DFT results

Task: estimate the r2SCAN with spin–orbit coupling result for electrons in the conduction band of MgSe (R3m).
Answer: Seebeck coefficient at 600 K (doping 1e+18 per cm³) -389 μV/K, Seebeck coefficient at 600 K (doping 1e+19 per cm³) -200 μV/K and Seebeck coefficient at 600 K (doping 1e+20 per cm³) -64 μV/K

Q: What does HSE06 with spin–orbit coupling give for p-type carriers in AgCd2AlTe4 (I-42m)?
A: The Seebeck coefficient at 600 K (doping 1e+18 per cm³) is 578 μV/K, the Seebeck coefficient at 600 K (doping 1e+19 per cm³) is 382 μV/K, the Seebeck coefficient at 600 K (doping 1e+20 per cm³) is 198 μV/K and the Seebeck coefficient at 600 K (doping 1e+21 per cm³) is 69 μV/K.

Task: estimate the HSE06 with spin–orbit coupling result for p-type carriers in W2MoTe4Se2 (P3m1).
Answer: Seebeck coefficient at 600 K (doping 1e+18 per cm³) 78 μV/K, Seebeck coefficient at 600 K (doping 1e+19 per cm³) 267 μV/K, Seebeck coefficient at 600 K (doping 1e+20 per cm³) 95 μV/K and Seebeck coefficient at 600 K (doping 1e+21 per cm³) 54 μV/K

Task: estimate the r2SCAN with spin–orbit coupling result for electrons in the conduction band of Ni2In-type CaF2 (P6_3/mmc).
Answer: Seebeck coefficient at 600 K (doping 1e+18 per cm³) -535 μV/K, Seebeck coefficient at 600 K (doping 1e+19 per cm³) -338 μV/K, Seebeck coefficient at 600 K (doping 1e+20 per cm³) -156 μV/K and Seebeck coefficient at 600 K (doping 1e+21 per cm³) -45 μV/K